rev-vdW-DF2 gives NiBr2 [R-3m, No. 166] a net spin moment of 0.67 μ_B/atom.